DFT results

We ran B2GP-PLYP-D3(BJ)//ωB97X-D3(BJ) on the electron-capture-induced dissociation of vapor-phase Ga(O2CH) into O2CH and Ga⁻ (remark: not checked against measurements; an atom's spin-orbit lowering may be too small) and found that its Eth (thermochemical, 0 K) is 4.78 eV. We ran HSE06 on r2SCAN+rVV10 geometries on an m-ZrO2 (001) slab in vacuum (P21/c, 4 cation layers) (27 Å² surface cell, 2 H2O added to each of the top and bottom faces) (remark: not checked against measurements; sensitive to the arrangement of H) and found that its abs(E_vac(top face) − E_vac(bottom face)) is 0.00 eV and its Δ(E_vac − E_VBM) relative to the bare film (bulk VBM, mean of the two faces) is -1.26 eV. When the transition state of the gas-phase reaction CH3CH2SH + cyclo[OSiH2OSiH2OSiH2OSiH2] → CH3CH2SSiH2OSiH2OSiH2OSiH2OH (singlet path; second reactant: a molecular model of a siloxane ring of four Si; surface modeled: silica) is calculated with ωB97X-D3(BJ), the distance between the H and S atoms of the bond being broken is 1.79 Å, the Mayer bond order (MBO) of the H–S bond being broken is 0.42, the distance between the Si and O atoms of the bond being broken is 1.80 Å, the Mayer bond order (MBO) of the Si–O bond being broken is 0.73, the r(H–O) for the bond being formed is 1.10 Å and the BO_Mayer(H–O) of the forming bond is 0.56. We ran BEEF-vdW + harmonic transition-state theory on rescaled rev-vdW-DF2 geometries and vibrations on F migration (inward) at CoSi2(111) (Si termination) (4.0 at./nm² of adsorbed F (2 per simulation cell), surface-to-subsurface migration of the weakest-bound atom between its most stable sites, final depth up to 2.58 Å, others as surface spectators) (remark: not checked against measurements; the thin clean slab is slightly more stable with its upper planes slid) and found that its log10 k (k in s⁻¹) at 200 °C is -35.9, its log10 k (k in s⁻¹) at 300 °C is -27.5 and its log10 k (k in s⁻¹) at 400 °C is -21.6.